Simulation summary

- non-crystalline HfO2 carrying 6.7 fluorine atoms per nm² of surface, surface Hf atom (bonded to 5 O and F, and to N of the adsorbate; 3.4 Å below the adsorbate-free surface's top heavy atom) beside intact adsorbed NF3, coverage 0.84 per nm²: PBEsol ΔSCF on r²SCAN+rVV10 geometries (remark: its lab check passed, but had no case like this; one small patch, and a learned potential made the glass; the surface is metastable, as it has a lower form; at best metastable, as a reacted form is lower; less sure for a transition metal in a compound) Hf 4f7/2 BE shift from the substrate signal 0.64 eV